monoclinic NaLiRhO3 (C2/m)
functional: r²SCAN
calculated band gap in the semiconducting spin channel: 2.33 eV

cubic LuPu2O4 (Fd-3m)
functional: r²SCAN
calculated band gap in the semiconducting spin channel: 4.57 eV

rhombohedral MnIrS3 (R-3)
functional: r²SCAN
calculated band gap in the semiconducting spin channel: 1.00 eV

monoclinic Tl2Mn2SnS6 (C2/m)
functional: r²SCAN
calculated band gap in the semiconducting spin channel: 0.77 eV

monoclinic AgNiTc2O8 (C2/m)
functional: r2SCAN+U
calculated band gap in the semiconducting spin channel: 2.17 eV

orthorhombic CsMnUS3 (Cmcm)
functional: r2SCAN+rVV10
calculated band gap in the semiconducting spin channel: 2.38 eV

monoclinic K3Cu2CrCl9 (C2/m)
functional: r2SCAN+U
calculated band gap in the semiconducting spin channel: 1.98 eV

EuOBr (P4/nmm)
functional: r2SCAN+rVV10
calculated band gap in the semiconducting spin channel: 4.19 eV

tetragonal Sr6FeTi3O14 (P4mm)
functional: r2SCAN+U
calculated band gap in the semiconducting spin channel: 1.49 eV